DFT results

| Formula | Space group | Theory | Effective mass of electrons in the (001) plane [m0] | Electron effective mass m_e* along the c direction [m0] |
|---|---|---|---|---|
| CsNaGa2H8 | R-3, rhombohedral | r2SCAN | 0.60 | 0.72 |